Calculated properties

In-site Al complexed with added H near the boundary between amorphous Al2O3 and the (001) face of bixbyite In2O3 (depth into In2O3 (bixbyite) from interface 1: 3.7 Å) was studied in HSE06 hybrid DFT (remark: one site in one model; not checked against measurements), where its binding energy (positive if bound) relative to interstitial H 7.3 Å into the bixbyite In2O3 (Fermi level at the VBM of bixbyite In2O3) equals 0.14 eV, its binding energy (positive if bound) relative to interstitial H 7.3 Å into the bixbyite In2O3 (Fermi level at mid-gap of bixbyite In2O3) equals 0.14 eV and its binding energy (positive if bound) relative to interstitial H 7.3 Å into the bixbyite In2O3 (Fermi level at the CBM of bixbyite In2O3) equals 0.14 eV.